Computed values

the reactant complex of the gas-phase protolysis PtF6 + CH3SH → Pt(CH3S)F5 + HF (triplet) was studied in ωB97X-D3(BJ), where its r_Pt–F (bond cleaved in the reaction) equals 2.04 Å, its MBO of the Pt–F bond that breaks in the reaction equals 0.42, its r_H–S (bond cleaved in the reaction) equals 1.67 Å, its MBO of the H–S bond that breaks in the reaction equals 0.49, its d(Pt–S) for the bond formed by the reaction equals 3.95 Å and its Mayer bond order (MBO) of the Pt–S bond created during the reaction equals 0.00. An O atom (bonded to 3 Ga and 1 Zn; to 2 Ga and 1 Zn without the defect; 3.94 Å from the defect) at an O vacancy (charge +2; the missing O was bonded to 2 Ga and 1 Zn; nearest metals Ga at 1.9 Å, Ga at 2.1 Å, Zn at 2.5 Å, Ga at 3.4 Å and Ga at 3.5 Å) in non-crystalline Ga-Zn oxide of metal composition Ga:Zn = 2:1 was studied in LAK on r²SCAN geometries (remark: such values missed their lab check; a learned potential made the glass), where its ¹⁷O C_Q equals 3.65 MHz. An As-for-Al substitution in AlGa3P4 [P-43m] (ordered alloy, elemental reference states for all atomic chemical potentials) was studied in rev-vdW-DF2 with HSE06 band edges (remark: not checked against measurements), where its defect formation energy with EF halfway between the VBM and CBM equals 3.02 eV and its energetically most favorable charge state, Fermi level halfway between VBM and CBM equals 1 e. Within harmonic transition-state theory on optB88-vdW//rev-vdW-DF2, the reaction Ru(cymene)(chd)* → Ru(cyclo[C(C(CH3)2)CHCHC(CH3)CHCH])(chd)* + H* on Ru(0001) precovered with 5.7 CO per nm² (1.59 nm² cell, chd: 1,3-cyclohexadiene, cymene: p-cymene) (remark: the same calculation in rev-vdW-DF2 missed its lab check on clean surfaces' barriers; may be too fast, as any rise to the separated fragments isn't counted) is found to have a decadic logarithm of the forward rate coefficient in s⁻¹ at 200 °C of 7.3, a decadic logarithm of the forward rate coefficient in s⁻¹ at 300 °C of 8.3 and a decadic logarithm of the forward rate coefficient in s⁻¹ at 400 °C of 9.1. Within PBEsol on HSE06 geometries, Al on Hf's site next to F on O's site in HfZrO4 [Pc] (polar orthorhombic phase, Hf and Zr in alternate (001) planes, charge -1, spin 1/2, on the O site with 2 Hf and 1 Zr at a mean 2.11 Å, about C1 symmetry, nucleus: Zr with 7 O at 2.04 to 2.30 Å, 3.55 Å from the atom with the most spin) is found to have an integrated spin magnetization in the atom's Voronoi volume of 0.008 electrons. The etch step (*Ge)GeCl3 + Cl(g) → *Ge• + GeCl4(g) (Cl• breaking the last Ge-Ge back bond; once the site has reacted with 2 HCl) on Ge(111) whose top-layer Ge atoms each carry one H (1.25 nm² surface cell) was studied in rev-vdW-DF2//r²SCAN+rVV10 (remark: r2SCAN+rVV10 missed its lab check on barriers; a barrierless path may exist; its electronic state is in doubt; semilocal DFT tends to lower or remove radicals' barriers), where its reverse barrier from the adsorbed products equals 2.13 eV and its effective barrier including desorption, defined as the largest rise from any state to a later state equals 0.35 eV. A C atom (bonded to H and 2 C) of intact adsorbed acetylacetone (enol) on hydroxylated α-Al2O3(1-102) (4.1 terminal OH/nm², 4.1 bridging OH/nm²) (adsorbate coverage of 0.82 per nm²) was studied in r²SCAN+rVV10 (remark: at best metastable, as a reacted form is lower), where its internuclear distance of the carbon-hydrogen bond equals 1.08 Å, its shortest C–C bond equals 1.38 Å, its C-C bond length (max) equals 1.41 Å and its z − z(top heavy atom of the adsorbate-free surface) equals 2.3 Å. Within DFT (PBEsol), randomly placed Ir atoms on Rh sites in Rh [Fm-3m] (25.0 per 100 lattice sites) is found to have a closest Ir···Ir contact of 2.66 Å, a smallest separation between any iridium atom and its nearest rhodium neighbour of 2.66 Å and a closest Rh···Rh contact of 2.66 Å. B4C4Nb7 [Immm] (r²SCAN geometry, a < b < c setting) was studied in r²SCAN + Boltzmann transport with a constant mean free path (remark: not checked against measurements), where its relative resistivity change in a transverse magnetic field (orbital effect, averaged over three axes, B times mean free path of 100 T nm) equals 3.9 %, its relative resistivity change in a transverse magnetic field (orbital effect, averaged over three axes, B times mean free path of 1000 T nm) equals 94 %, its longitudinal orbital MR (three-axis average, field × mean free path = 100 T nm) equals 2.0 % and its longitudinal orbital MR (three-axis average, field × mean free path = 1000 T nm) equals 25 %. Within r²SCAN+rVV10, the reaction N(g) → N(surface) on Nb(110) + 3.3 N/nm² (adsorbed on the bare surface) (0.92 nm² surface cell) (remark: this method missed its lab check) is found to have a mean energy of reaction for building up this coverage from zero of -7.91 eV. the Sc(NH2)Br2···NH3 precursor complex on the gas-phase protolysis pathway to Sc(NH2)2Br + HBr (total electron spin 0) was studied in ωB97X-D3(BJ), where its d(H–Br) for the bond formed by the reaction equals 3.25 Å and its Mayer bond order (MBO) of the H–Br bond created during the reaction equals 0.00. Ru migration by the vacancy mechanism in Ni2Al3 [P-3m1] (on Ni's site, paired with a vacancy of Ni) was studied in RPBE on r²SCAN geometries (remark: the same calculation in r2SCAN missed its lab check; the whole cell distorts, so it may depend on the cell's size), where its Q at fixed vacancy concentration equals 2.38 eV. Vacancy-mediated La diffusion in RuSi [Pm-3m] (substitutional on the Si site, paired with V_Si) was studied in r2SCAN meta-GGA (remark: not checked against measurements; activation energies built on it missed their lab check), where its migration energy for three-dimensional diffusion equals 1.56 eV and its energy of the highest solute–vacancy exchange transition state above the lowest-energy solute–vacancy pair equals 0.81 eV. An In atom (bonded to 6 O; 3.70 Å from the defect) at an O vacancy with one H 6.0 Å away (charge -1; as H on metal; the missing O was bonded to 1 In and 2 Ga; the metals nearest to the vacant site are In at 2.0 Å, Zn at 2.3 Å, Ga at 2.5 Å, Ga at 3.0 Å and In at 3.1 Å) in amorphous multicomponent oxide with In, Ga and Zn cations in a mole ratio of 2:3:1 was studied in HSE06 on r²SCAN geometries (remark: such values missed their lab check, which had only other elements; a learned potential made the glass; it may ionize in a larger cell; metals trap two of the electrons, and in HSE06 such forms are almost never as stable as charge +1), where its ¹¹⁵In NMR quadrupolar coupling parameter C_Q equals 160 MHz. A Zn atom (bonded to 3 O; to 4 O without the defect; 2.48 Å from the defect) at an O vacancy (charge 0; the missing O was bonded to 1 In and 3 Zn; nearest metals In at 1.7 Å, Zn at 1.8 Å, Zn at 2.1 Å, Zn at 2.5 Å and In at 3.3 Å) in non-crystalline In-Zn oxide of metal composition In:Zn = 1:3 was studied in LAK on r²SCAN geometries (remark: such values missed their lab check; a learned potential made the glass; it may ionize in a larger cell), where its C_Q (e²qQ/h) of ⁶⁷Zn equals 55.2 MHz. Within DFT (PBEsol), niobium at the coincidence-lattice interface of rhodium (111) with the tantalum-terminated (0001) face of WC-type TaN (one solute per 1.00 nm² of interface, lattice-matched at 16:13 surface cells with a 13.9° twist, mismatch strain of 1.5% and 1.5% taken up by TaN) (remark: the same calculation in r2SCAN missed its lab check; an idealized interface, with no sites tried inside the TaN; the conductor would break within itself first) is found to have an effect of solute on work of separation, per solute atom, Rice-Wang (positive = cohesion-enhancing, negative = embrittling), Rh-side fracture surface carrying the solute of -0.41 eV.